DFT results

compound & symmetry & case & method & magnetic moment of Na (in the lowest state) [μB] & relaxation volume (in the lowest state) [Å³] & shortest Na-N distance (in the lowest state) [Å] \\
\hline
Ti$_2$N & P4$_2$/mnm & vacancy-assisted Na migration, on Ti's site, paired with a vacancy of Ti & r²SCAN & 0 & 2.5 & 2.15 \\